Formula, Space group, System, Theory, Remark, Result, measured
amorphous Si0.7B0.3O1.85 on GaN, -, -, dielectric-dependent PBE0, a learned potential made the glass, theoretical insulator bandgap E_g 10.3 eV, -
Sc2S3(001) grown on Ca2Nb2O7(110), -, -, r²SCAN+rVV10, -, ideal work of separation (W_sep) 0.743 J m-2; minimum atom–atom distance between film and substrate 2.16 Å; potential step due to the interface dipole 0.850 eV, -
"Fm-3m Ca(111) on I4/mmm Ba2HfS4(001), fit 2", -, -, r²SCAN+rVV10 with HSE06 band edges, this method failed a lab check: a barrier's change between two metals on one substrate, n-SBH -1.08 eV; p-SBH 2.70 eV, -
P63/mmc Nb2AlC(0001) on Pm-3m TiRu(110), -, -, r²SCAN+rVV10, -, ideal work of separation (W_sep) 5.23 J m-2; minimum atom–atom distance between film and substrate 2.67 Å; V_CPD 0.216 eV, -
"Hg0.5625Cd0.4375S0.75Se0.25/Hg0.0625Cd0.8125Mg0.125S0.8125Se0.1875 interface, strained to InP (001)", -, -, HSE06+SOC, -, conduction band offset ΔE_c (positive if lower in Hg0.5625Cd0.4375S0.75Se0.25) 0.728 eV; valence band offset ΔE_v (positive if lower in Hg0.0625Cd0.8125Mg0.125S0.8125Se0.1875) 0.412 eV; theoretical E_g(Hg0.5625Cd0.4375S0.75Se0.25) 0.860 eV; theoretical E_g(Hg0.0625Cd0.8125Mg0.125S0.8125Se0.1875) 2.00 eV, -
Au(111)/La2SiO5(−101) interface, -, -, r²SCAN+rVV10, -, interfacial distance 2.17 Å, -
SnO on HgI2, -, -, r²SCAN+rVV10 with HSE06 band edges, -, conduction band offset ΔE_c (positive if lower in HgI2) 1.68 eV, -
CsAgO(110) grown on V2O5(001), -, -, r²SCAN+rVV10, -, ideal work of separation (W_sep) 0.654 J m-2; minimum atom–atom distance between film and substrate 2.71 Å; potential step due to the interface dipole -4.19 eV, -
bilayer with MgAl2S4 on top of antimonene, -, -, HSE06 with r²SCAN's spin-orbit shift, -, theoretical E_g(antimonene) 1.47 eV; theoretical E_g(MgAl2S4) 3.02 eV, -
HgCdTe2(001) [zincblende (100)] grown on LiO(10-12), -, -, r²SCAN+rVV10, -, ideal work of separation (W_sep) 0.587 J m-2; minimum atom–atom distance between film and substrate 2.42 Å; potential step due to the interface dipole 0.350 eV, -
Ge/GaAs on GaAs(110), -, -, HSE06+SOC, -, valence band offset ΔE_v (positive if lower in GaAs) 0.583 eV; theoretical E_g(Ge) 0.711 eV; theoretical E_g(GaAs) 1.30 eV, "the interface of Ge with GaAs: valence band offset = 0.49 eV (Ge's edge is the higher, 300 K)"
niobium germanide NbGe, P213, -, DFT (r2SCAN), -, V/N 16.9 Å3/atom, -
I-4m2 KGa3(112) on Fd-3m Ge(100), -, -, r²SCAN+rVV10, -, ideal work of separation (W_sep) 1.59 J m-2; minimum atom–atom distance between film and substrate 2.49 Å; potential step due to the interface dipole -0.914 eV, -
film of RbLuS2(10-14) on BaAgP(11-20), -, -, r²SCAN+rVV10 with HSE06 band edges, -, valence band offset ΔE_v (positive if lower in BaAgP) -1.88 eV; conduction band offset ΔE_c (positive if lower in BaAgP) 0.618 eV, -
Ni(111)/rutile-structured GeO2(100) interface, -, -, r²SCAN+rVV10, -, interfacial distance 1.46 Å, -
praseodymium nickel germanide PrNi2Ge2, I4/mmm, "(105) surface, NSP calculation", DFT (r2SCAN), -, E_surf 1.28 J m-2, -
Ba2NF(10-14) grown on TlCl(110), -, -, r²SCAN+rVV10, -, ideal work of separation (W_sep) 0.729 J m-2; minimum atom–atom distance between film and substrate 2.31 Å; potential step due to the interface dipole -1.64 eV, -
LaFeO3(100) grown on Si(110), -, -, r²SCAN+rVV10, -, ideal work of separation (W_sep) 1.99 J m-2; minimum atom–atom distance between film and substrate 1.72 Å; potential step due to the interface dipole -1.33 eV, -
Au(001)/polar orthorhombic hafnia-structured ZrO2(110) interface, -, -, r²SCAN+rVV10 with HSE06 band edges, -, n-SBH 2.80 eV, "Au on ZrO2: Schottky barrier for electrons = 3.5 eV (ALD film on (100) Si, internal photoemission)"
R-3m Ba2NF(10-14) on P63/mmc MoSe2(0001), -, -, r²SCAN+rVV10, -, ideal work of separation (W_sep) 0.609 J m-2; minimum atom–atom distance between film and substrate 3.37 Å; potential step due to the interface dipole -2.03 eV, -
Ag(001)/Mg-terminated KMgF3(001) interface, -, -, r²SCAN+rVV10 with HSE06 band edges, -, n-SBH 4.18 eV, -
Yb3Ge5/InGaAs2(110) Schottky junction, -, -, r²SCAN with HSE06 band edges, this method failed a lab check: a barrier's change between two contacts on one III–V crystal; this method failed a lab check: a barrier's change between two nitrides or other such compounds on Si or Ge, n-SBH -0.237 eV; p-SBH 0.756 eV, -
Rh(001)/Sc2Si2O7(110) interface, -, -, r²SCAN+rVV10 with HSE06 band edges, -, n-SBH 2.36 eV, -
BaCo on amorphous ZrO2, -, -, DFT (r2SCAN), a learned potential made the glass; this method failed a lab check: effective work function on HfO₂, eWF 3.55 eV, -